Crystal & Symmetry & Case & Method & Remark & Energy of formation [eV] \\
\hline
orthorhombic Y$_{7}$Pd$_{2}$Se$_{2}$ & Imm2 & neutral vacancy on the yttrium sublattice (next to 2 Pd and 2 Se), 33-atom cell, μ$_{i}$ = μ$_{i}$(pure element) & r2SCAN meta-GGA & - & 2.51 \\
rhombohedral Cs$_{4}$BeP$_{2}$ & R$\bar{3}$m & neutral vacancy on the beryllium sublattice, 28-atom cell, μ$_{i}$ = μ$_{i}$(pure element) & HSE06 hybrid DFT & doubtful: it includes the strain energy of another functional's geometry & 1.64 \\
Ti5NbCN5 & P3m1 & neutral C-on-N antisite (site 5 of 5), 48-atom cell, from the pure elements & MACE-MPA-0 (machine-learned potential) & - & 1.49 \\
trigonal TiTa$_{2}$Ru$_{6}$Al$_{3}$ & P$\bar{3}$m1 & neutral vacancy on the ruthenium sublattice (next to 4 Al and 4 Ta), 36-atom cell, μ$_{i}$ = μ$_{i}$(pure element) & HSE06 hybrid DFT & doubtful: it includes the strain energy of another functional's geometry & 3.65 \\
triclinic Cs$_{2}$Al$_{2}$P$_{2}$O$_{9}$ & P$\bar{1}$ & neutral vacancy on the phosphorus sublattice, 45-atom cell, μ$_{i}$ = μ$_{i}$(pure element) & HSE06 hybrid DFT & doubtful: it includes the strain energy of another functional's geometry & 12.87 \\
monoclinic Ga$_{6}$AsSb$_{5}$ & C2 & neutral antisite antimony on the gallium sublattice (site 3 of 3), 36-atom cell, μ$_{i}$ = μ$_{i}$(pure element) & r²SCAN+SOC & doubtful: it includes the strain energy of another functional's geometry & 2.04 \\
hexagonal Sc$_{3}$Pd$_{2}$In$_{3}$ & P$\bar{6}$2m & neutral vacancy on the palladium sublattice, 24-atom cell, μ$_{i}$ = μ$_{i}$(pure element) & AM05 & doubtful: it includes the strain energy of another functional's geometry & 2.12 \\
CrPdAu2 & P4/mmm & neutral Pd-on-Au antisite, 32-atom cell, from the pure elements & DFT (PBEsol) & - & -0.23 \\
SrPbTeO6 & P312 & neutral Te interstitial, 27-atom cell, from the pure elements & DFT-LDA & doubtful: it includes the strain energy of another functional's geometry & 1.58 \\
Ti4GaC2 & Cmcm & neutral Ga-on-Ti antisite (14-fold site), 42-atom cell, from the pure elements & r²SCAN-L & doubtful: it includes the strain energy of another functional's geometry & 1.82 \\
GaAl5PAs5 & R3 & neutral Al-on-As antisite (site 2 of 3), 24-atom cell, from the pure elements & PET-OMat-S (machine-learned potential) & - & 3.15 \\
AuPS$_{2}$ & - & neutral antisite sulfur on the phosphorus sublattice in a sheet, 32-atom cell, μ$_{i}$ = μ$_{i}$(pure element) & DFT-LDA & doubtful: it includes the strain energy of another functional's geometry & 1.61 \\
tetragonal LuFe$_{2}$Si$_{2}$ & I4/mmm & neutral vacancy on the silicon sublattice, 25-atom cell, μ$_{i}$ = μ$_{i}$(pure element) & MACE-MPA-0 (machine-learned potential) & - & 3.41 \\
monoclinic Y$_{3}$In$_{3}$Ga$_{2}$N$_{8}$ & Pm & neutral antisite yttrium on the indium sublattice (site 1 of 3), 32-atom cell, μ$_{i}$ = μ$_{i}$(pure element) & DFT (PBEsol) & - & -3.04 \\
triclinic In$_{4}$Ga$_{3}$Te$_{6}$Se & P$\bar{1}$ & neutral antisite selenium on the indium sublattice (next to 1 Se and 5 Te), 28-atom cell, μ$_{i}$ = μ$_{i}$(pure element) & r2SCAN meta-GGA & - & 1.07 \\
tetragonal ZnGa$_{2}$SnN$_{4}$ & I$\bar{4}$ & neutral antisite tin on the gallium sublattice (site 1 of 2), 40-atom cell, μ$_{i}$ = μ$_{i}$(pure element) & DFT (PBEsol) & - & 2.09 \\